Calculated properties

amorphous InGaZnO4 of low density (5.53 g/cm³), O atom (neighbours Ga at 1.85 Å (which has 4 O), In at 2.07 Å (4 O), In at 2.16 Å (5 O); 2.84 Å from the defect) at an O vacancy (charge +2; the missing O was bonded to 1 In, 1 Ga and 1 Zn; nearest metals Ga at 1.8 Å, Zn at 1.8 Å, In at 2.2 Å, Zn at 2.8 Å and Zn at 3.3 Å) by HSE06 ΔSCF on r2SCAN geometries (remark: not checked against measurements; a learned potential made the glass; without the cell's charged background, about 0.2 eV higher per unit of positive charge) => O 1s BE shift vs. mean O BE of the defect-free film 0.02 eV
solution-phase reaction CH3C(O)OOH + SiH2(GeH3)2 → CH3COOH + SiH2(GeH3)(OGeH3) (solvent: water), 1 molar in pure water, molecules treated as undissociated, explicit solvent omitted by DLPNO-CCSD(T)/CBS//B3LYP-D4 plus ωB97M-V/SMD solvation (remark: checked against only a few measurements) => G(products) − G(reactants) at 25 °C -425.1 kJ/mol
3C-SiC, Ni on the Si site (Ni_Si), charge state -1, 3 unpaired electrons, free-carrier scattering neglected by r2SCAN + T-matrix and Boltzmann transport (remark: this method missed its lab check on dopants that give free carriers; the defect's scattering is probably a little low; leaves out scattering by the defect's spin or reorientation; may not be converged in the phonon mesh) => threshold defect concentration (10% decrease in lattice thermal conductivity κ_lat, 300 K) 4.6e+18 per cm³, threshold defect concentration (50% decrease in lattice thermal conductivity κ_lat, 300 K) 1.1e+20 per cm³
hydroxylated anatase TiO2(001) (4.7 terminal OH per nm²) with adsorbed SF4, coverage 0.78 per nm², reacted: split into SF2 (on O) and 2 × F (on Ti), 2 S-F bonds opened by HSE06-D3//r2SCAN+rVV10 (remark: not checked against measurements; the real surface's reconstruction is left out; other products may be lower) => ΔE_ads, reactive, from the gas phase (exothermic < 0) -2.34 eV